Simulation summary

KZnScTe3 (Cmcm) by r2SCAN+rVV10 → computed minimum direct band gap 1.23 eV, computed electronic band gap E$_{g}$ with SOC included 0.98 eV
Mn2NbSi (Fm-3m) by r²SCAN → Mn 3d PDOS per atom integrated over occupied states 5.8, barycentre of the filled part of the Mn 3d band referenced to the Fermi energy -2.73 eV, Nb 4d PDOS per atom integrated over occupied states 4.5, barycentre of the filled part of the Nb 4d band referenced to the Fermi energy -2.89 eV, Si 3p PDOS per atom integrated over occupied states 3.2, barycentre of the filled part of the Si 3p band referenced to the Fermi energy -4.22 eV
ScPd$_{8}$Bi$_{2}$ (Immm) by r²SCAN → imaginary dielectric function ε$_{2}$ (interband only) at 0.5 eV 74, imaginary dielectric function ε$_{2}$ (interband only) at 0.75 eV 45, imaginary dielectric function ε$_{2}$ (interband only) at 1 eV 33, imaginary dielectric function ε$_{2}$ (interband only) at 1.25 eV 30, imaginary dielectric function ε$_{2}$ (interband only) at 1.5 eV 30, imaginary dielectric function ε$_{2}$ (interband only) at 2 eV 21
Ga$_{2}$AlSn (R$\bar{3}$m) by r²SCAN → orbital-resolved DOS at E$_{F}$ for Ga 4s (eV⁻¹ per Ga atom) 0.094, orbital-resolved DOS at E$_{F}$ for Ga 4p (eV⁻¹ per Ga atom) 0.33, orbital-resolved DOS at E$_{F}$ for Al 3p (eV⁻¹ per Al atom) 0.19, orbital-resolved DOS at E$_{F}$ for Sn 5s (eV⁻¹ per Sn atom) 0.082, orbital-resolved DOS at E$_{F}$ for Sn 5p (eV⁻¹ per Sn atom) 0.31